First-principles data

crystal	symmetry	system	theory	result
ThAg2K2S4	C2/m, monoclinic	+1.6% [100] uniaxial strain, lateral dimensions fixed	GGA-PBEsol	E_strain 1.609 meV/atom; uniaxial stress (+ tensile, − compressive) 1.314 GPa
ordered Mg0.5Cd0.5S0.5Se0.5	P3m1, trigonal	biaxial ε∥ = -1%, (0001) plane	DFT-LDA	E_strain 1.478 meV/atom; average in-plane stress (tensile positive) -0.933 GPa